Q: What does r²SCAN give for a Zn atom (bonded to 4 O; 3.87 Å from the defect) at an O vacancy (charge +2; the missing O was bonded to 1 In, 1 Ga and 2 Zn; nearest metals Zn at 2.1 Å, In at 2.2 Å, Zn at 2.3 Å, Ga at 2.6 Å and Ga at 3.6 Å) in a-InGaZnO4 obtained at a quenching rate of 3 K ps⁻¹ (remark: not checked against measurements; a learned potential made the glass; includes a lasting rearrangement of the glass; without the cell's charged background, about 0.2 eV higher per unit of positive charge; with the core hole its sign may differ)?
A: The Zn 1s binding energy shift in the initial-state approximation, relative to the Zn mean in the pristine film is -0.08 eV and the initial-state chemical shift of the Zn 1s XPS binding energy from the same atom's defect-free value is -0.22 eV.

Q: What does r²SCAN give for a Zn atom (bonded to 4 O; to 3 O without the defect; 3.58 Å from the defect) at interstitial H (charge -1; as H on metal; nearest metals In at 1.8 Å, In at 1.9 Å, Zn at 3.1 Å, In at 3.3 Å and Ga at 3.3 Å) in amorphous 4:1:1 indium-gallium-zinc oxide (remark: not checked against measurements; a learned potential made the glass; usually not the lowest form at this charge; without the cell's charged background, about 0.2 eV higher per unit of positive charge; with the core hole its sign may differ)?
A: The Zn 1s binding energy shift in the initial-state approximation, relative to the Zn mean in the pristine film is -0.63 eV and the initial-state chemical shift of the Zn 1s XPS binding energy from the same atom's defect-free value is -1.36 eV.

Q: What does r²SCAN give for a Zn atom (bonded to 4 O; 3.03 Å from the defect) at an O vacancy holding two H (charge 0; as two H on metals; the missing O was bonded to 1 In, 1 Ga and 2 Zn; nearest metals Zn at 2.0 Å, Zn at 2.0 Å, Ga at 2.5 Å, In at 2.8 Å and Zn at 3.1 Å) in amorphous 2:1:2 indium-gallium-zinc oxide (remark: not checked against measurements; a learned potential made the glass; includes a lasting rearrangement of the glass; with the core hole its sign may differ)?
A: The Zn 1s binding energy shift in the initial-state approximation, relative to the Zn mean in the pristine film is -0.26 eV and the initial-state chemical shift of the Zn 1s XPS binding energy from the same atom's defect-free value is -0.12 eV.

Q: What does r²SCAN give for a Zn atom (bonded to 4 O; 2.40 Å from the defect) at an O vacancy (charge 0; the missing O was bonded to 2 In and 2 Zn; nearest metals Zn at 1.7 Å, In at 1.8 Å, In at 2.0 Å, Zn at 2.4 Å and Zn at 3.1 Å) in amorphous 5:1:6 indium-gallium-zinc oxide (remark: not checked against measurements; a learned potential made the glass; with the core hole its sign may differ)?
A: The Zn 1s binding energy shift in the initial-state approximation, relative to the Zn mean in the pristine film is 0.52 eV and the initial-state chemical shift of the Zn 1s XPS binding energy from the same atom's defect-free value is 0.46 eV.

Task: estimate the r²SCAN result for a Zn atom (neighbours O at 1.92, 1.97 and 2.00 Å; H at 1.67 Å; nearest metal Zn at 2.97 Å; 1.67 Å from the defect) at an O vacancy holding one H (charge +1; as H on metal; the missing O was bonded to 4 Zn; nearest metals Zn at 1.7 Å, Zn at 2.1 Å, Zn at 2.8 Å, Zn at 3.2 Å and Zn at 3.6 Å) in amorphous ternary oxide containing gallium and zinc in a mole ratio of 1 to 5 (remark: not checked against measurements; a learned potential made the glass; includes a lasting rearrangement of the glass; without the cell's charged background, about 0.2 eV higher per unit of positive charge; with the core hole its sign may differ).
Answer: Zn 1s binding energy shift in the initial-state approximation, relative to the Zn mean in the pristine film 0.31 eV and initial-state chemical shift of the Zn 1s XPS binding energy from the same atom's defect-free value 0.48 eV

Task: estimate the r²SCAN result for a Zn atom (bonded to 4 O; 2.59 Å from the defect) at interstitial H (charge -1; as a hydroxyl; nearest metals Zn at 2.5 Å, Ga at 2.6 Å, Zn at 2.6 Å, Zn at 2.6 Å and Zn at 2.6 Å) in amorphous ternary oxide containing gallium and zinc in a mole ratio of 1 to 1 (remark: not checked against measurements; a learned potential made the glass; it may ionize in a larger cell; metals trap two of the electrons, and in HSE06 such forms are almost never as stable as charge +1; includes a lasting rearrangement of the glass; without the cell's charged background, about 0.2 eV higher per unit of positive charge; with the core hole its sign may differ).
Answer: Zn 1s binding energy shift in the initial-state approximation, relative to the Zn mean in the pristine film 0.54 eV and initial-state chemical shift of the Zn 1s XPS binding energy from the same atom's defect-free value 0.13 eV

Task: estimate the r²SCAN result for a Zn atom (bonded to 4 O; 3.07 Å from the defect) at interstitial H (charge -1; as H on metal; nearest metals Zn at 1.7 Å, Zn at 1.7 Å, Zn at 2.4 Å, Zn at 3.1 Å and In at 3.1 Å) in amorphous 1:3:2 indium-gallium-zinc oxide (remark: not checked against measurements; a learned potential made the glass; usually not the lowest form at this charge; without the cell's charged background, about 0.2 eV higher per unit of positive charge; with the core hole its sign may differ).
Answer: Zn 1s binding energy shift in the initial-state approximation, relative to the Zn mean in the pristine film 0.05 eV and initial-state chemical shift of the Zn 1s XPS binding energy from the same atom's defect-free value 0.06 eV

Q: What does r²SCAN give for a Zn atom (bonded to 4 O; 3.52 Å from the defect) at interstitial H (charge -1; as H on metal; nearest metals Zn at 1.6 Å, Zn at 1.9 Å, Zn at 2.6 Å, Ga at 2.8 Å and Zn at 3.2 Å) in amorphous 1:1:2 indium-gallium-zinc oxide (remark: not checked against measurements; a learned potential made the glass; usually not the lowest form at this charge; without the cell's charged background, about 0.2 eV higher per unit of positive charge; with the core hole its sign may differ)?
A: The Zn 1s binding energy shift in the initial-state approximation, relative to the Zn mean in the pristine film is 0.25 eV and the initial-state chemical shift of the Zn 1s XPS binding energy from the same atom's defect-free value is -0.14 eV.

Task: estimate the r²SCAN result for a Zn atom (bonded to 4 O; to 5 O without the defect; 3.61 Å from the defect) at an O vacancy holding two H (charge 0; as two H on metals; the missing O was bonded to 3 In and 1 Zn; nearest metals In at 2.0 Å, In at 2.5 Å, Zn at 2.5 Å, In at 2.7 Å and In at 2.8 Å) in amorphous 5:1:3 indium-gallium-zinc oxide (remark: not checked against measurements; a learned potential made the glass; includes a lasting rearrangement of the glass; with the core hole its sign may differ).
Answer: Zn 1s binding energy shift in the initial-state approximation, relative to the Zn mean in the pristine film 0.51 eV and initial-state chemical shift of the Zn 1s XPS binding energy from the same atom's defect-free value 0.47 eV

Task: estimate the r²SCAN result for a Zn atom (bonded to 4 O; 3.80 Å from the defect) at an O vacancy (charge 0; the missing O was bonded to 1 In and 3 Zn; nearest metals Zn at 1.7 Å, In at 1.9 Å, Zn at 2.1 Å, Zn at 2.4 Å and Zn at 3.2 Å) in amorphous ternary oxide containing indium and zinc in a mole ratio of 1 to 3 (remark: not checked against measurements; a learned potential made the glass; it may ionize in a larger cell; with the core hole its sign may differ).
Answer: Zn 1s binding energy shift in the initial-state approximation, relative to the Zn mean in the pristine film -0.09 eV and initial-state chemical shift of the Zn 1s XPS binding energy from the same atom's defect-free value 0.04 eV

Task: estimate the r²SCAN result for a Zn atom (neighbours O at 1.92, 1.96 and 1.98 Å; H at 1.68 Å; nearest metal Zn at 2.89 Å; 1.68 Å from the defect) at an O vacancy holding one H (charge -1; as H on metal; the missing O was bonded to 1 In and 2 Zn; nearest metals Zn at 1.9 Å, Zn at 1.9 Å, In at 2.5 Å, Zn at 3.0 Å and Ga at 3.1 Å) in amorphous 1:1:4 indium-gallium-zinc oxide (remark: not checked against measurements; a learned potential made the glass; metals trap two of the electrons, and in HSE06 such forms are almost never as stable as charge +1; includes a lasting rearrangement of the glass; without the cell's charged background, about 0.2 eV higher per unit of positive charge; with the core hole its sign may differ).
Answer: Zn 1s binding energy shift in the initial-state approximation, relative to the Zn mean in the pristine film 0.44 eV and initial-state chemical shift of the Zn 1s XPS binding energy from the same atom's defect-free value 0.59 eV

Q: What does r²SCAN give for a Zn atom (with a share of the trapped electrons; neighbours O at 1.93, 1.95 and 2.13 Å; nearest metal In at 2.64 Å; 1.68 Å from the defect) at an O vacancy (charge 0; the missing O was bonded to 3 In and 1 Zn; nearest metals Zn at 1.7 Å, In at 2.1 Å, In at 2.1 Å, In at 2.6 Å and In at 3.5 Å) in amorphous 2:1:1 indium-gallium-zinc oxide (remark: not checked against measurements; a learned potential made the glass; with the core hole its sign may differ)?
A: The Zn 1s binding energy shift in the initial-state approximation, relative to the Zn mean in the pristine film is 0.77 eV and the initial-state chemical shift of the Zn 1s XPS binding energy from the same atom's defect-free value is 0.55 eV.